| compound | system | functional | average Bader charge per Hf atom [e] | average Bader charge per O atom [e] |
|---|---|---|---|---|
| noncentrosymmetric orthorhombic Pca2₁ polymorph of HfO₂ | in-plane cell vectors of the polar phase's (101) plane scaled by -1% biaxial strain, own orientation of lowest energy | r²SCAN+rVV10 | 2.73 | -1.36 |